{"compound": "Ir2SnGe", "space_group": "P21/c", "method": "r2SCAN meta-GGA", "resistivity times mean free path along worst axis [×10⁻¹⁶ Ω m²]": 24.6}
{"compound": "Y₄Ni₂Ag₅", "space_group": "P2/m", "method": "r2SCAN meta-GGA", "resistivity times mean free path along worst axis [×10⁻¹⁶ Ω m²]": 23.2}
{"compound": "Sc₂CrZrS₆", "space_group": "R3", "method": "r2SCAN meta-GGA", "resistivity times mean free path along worst axis [×10⁻¹⁶ Ω m²]": 74.7, "spin polarisation of current [%]": 100}
{"compound": "La₄CuAl", "space_group": "P2₁/m", "method": "r2SCAN meta-GGA", "resistivity times mean free path along worst axis [×10⁻¹⁶ Ω m²]": 27.9}